Simulation summary

[HSE06] cesium magnesium tungsten nitride CsMgWN3 in C2221: theoretical bandgap energy = 2.14 eV
[r²SCAN] Sc4NiPd3 in Im-3m: enthalpy of formation = -0.78 eV atom⁻¹